Calculated properties

Compound & Space group & Case & Method & Remark & Result \\
\hline
tetragonal ordered In$_{0.5}$Ga$_{0.5}$N & P$\bar{4}$m2 & at 10 GPa & r²SCAN & - & lattice parameter along the a axis 3.283 Å; cell parameter along the c axis 4.717 Å; crystal density 6.941 g/cm^3; mean NN distance 1.983 Å; shortest center-to-vertex distance in the N coordination polyhedron 1.941 Å; longest N bond length in the first coordination shell 2.109 Å \\
CaMnBr5Cl & P1 & - & MS0 & - & calculated band-gap energy 1.20 eV \\
rhombohedral GaBAs$_{2}$ & R3m & - & TASK & - & calculated lowest direct band-gap energy E$_{dir}$ 0.889 eV \\
orthorhombic SrMgSe$_{4}$ & I222 & - & GGA-PBEsol & - & hole conductivity effective mass (directional harmonic mean) 0.603 m_e; Hill shear modulus 23.22 GPa; Young's modulus (Voigt–Reuss–Hill average) 59.17 GPa; ν$_{VRH}$ 0.274; longitudinal acoustic velocity (polycrystalline average) 3.955 km s⁻¹ \\
tetragonal CuNb$_{2}$Sb$_{3}$ & P$\bar{4}$m2 & - & GGA-PBEsol & without LO-TO splitting & maximum zone-center phonon frequency (no LO-TO splitting) 228 cm⁻¹ \\
tetragonal WRu$_{2}$Ni & P4/mmm & +2% [001] uniaxial strain, lateral dimensions fixed & WC & - & DOS within ~0.2 eV of E$_{F}$ 0.640 states/eV per atom; mean Fermi speed 4.296 10⁵ m/s \\
trigonal ZnGa$_{2}$GeO$_{6}$ & P$\bar{3}$m1 & - & MACE-MPA-0+D3(BJ) (machine-learned potential) & - & K$_{0}$ 81 GPa \\
tetragonal WPtCd & P4/nmm & (001) plane strained biaxially by +1.5% & HSE & - & calculated band-gap energy 0.00 eV \\
tetragonal Sc$_{3}$RuPt$_{2}$ & P4/mmm & - & GGA-PBEsol & - & lowest zone-center optical phonon frequency (negative if imaginary) 77.09 cm⁻¹; phonon contribution to the basal-plane electrical resistivity at room temperature 7.518 uOhm cm; phonon-limited resistivity along the c axis at room temperature 10.43 uOhm cm; electron-phonon interaction constant lambda 0.165; average distance an electron travels between collisions at room temperature 19.27 nm \\
tetragonal LuTaO$_{4}$ & I4$_{1}$/a & - & mTASK & doubtful & CBM effective mass 2.25 m_e \\
tetragonal ordered ZrSiTe$_{0.5}$Se$_{0.5}$ & P4mm & +2% biaxial strain parallel to (110), zero out-of-plane strain & GGA-PBEsol & without LO-TO splitting & maximum zone-center phonon frequency (no LO-TO splitting) 328 cm⁻¹ \\
AuAgCu2 & I4/mmm & - & HSE & - & DOS within ~0.2 eV of E$_{F}$ 0.236 states/eV per atom; mean Fermi speed 13.63 10⁵ m/s \\
tetragonal W$_{8}$AlC$_{3}$ & P422 & - & GGA-PBEsol & - & enthalpy of formation 0.35 eV atom⁻¹ \\
triclinic Cd$_{2}$Mg$_{3}$ZnS$_{6}$ & P1 & - & HSE & - & calculated band-gap energy 3.31 eV \\
monoclinic Sn$_{2}$Pb$_{3}$Se$_{6}$ & C2 & fixed Sn$_{2}$Ge$_{3}$Se$_{6}$ cell & PET-MAD-S 1.6 (machine-learned potential) & without LO-TO splitting & maximum zone-center phonon frequency (no LO-TO splitting) 190 cm⁻¹ \\
monoclinic AlTlBiAsTe$_{4}$ & P2/m & - & GGA-PBEsol & - & enthalpy of formation -0.06 eV atom⁻¹ \\